DFT results

formula; space group; system; method; remark; ³⁹K hyperfine tensor eigenvalue smallest in magnitude [MHz]; second-largest-magnitude principal hyperfine constant of ³⁹K [MHz]; potassium-39 hyperfine principal value, largest by magnitude [MHz]
α-quartz silicon(IV) oxide; P3_221; C_O-K_i associate, charge +1, spin 1, about C1 symmetry, nucleus: K with 6 O at 2.43 to 2.85 Å and 1 C at 2.75 Å, part of the defect, 2.75 Å from the atom with the most spin; HSE06; the isotropic part lacks core polarization; 5.24; 5.34; 8.57